{"formula": "Zr2Pd2Cu2InGa", "sg": "P-4m2", "xc": "r²SCAN", "width of hyperbolic range [eV]": 0.00, "mean interband ε2 from 800 to 2500 nm": 26}
{"formula": "Fe2NbTi", "sg": "P4/mmm", "xc": "r²SCAN", "magnetisation [T]": 0.29, "spin polarisation at Fermi level [%]": 5}